DFT results

(110)-oriented 3C-silicon carbide surface [F-43m], 10.8 Å film, hydrogen-capped by PET-MAD-S 1.6 (machine-learned potential) -> surface formation energy with respect to the bulk and H<sub>2</sub> molecules 0.071 J/m²
(110)-oriented zinc blende SiGe surface, 9.8 Å film, hydrogen-capped by GGA-PBE (remark: doubtful: it includes the strain energy of another functional's geometry) -> surface formation energy with respect to the bulk and H<sub>2</sub> molecules 0.133 J/m²
(0001)-oriented 4H-germanium surface, 6.7 Å film, hydrogen-capped by DFT-LDA -> surface formation energy with respect to the bulk and H<sub>2</sub> molecules 0.142 J/m²